Calculated properties

- francium potassium hydride (FrK2H3) (space group P-3m1, #164): HSE03 calculated band gap 3.11 eV
- NiSe (space group P63/m), (0001) surface, 5.6 Å film: r2SCAN+rVV10 calculated band gap 0.00 eV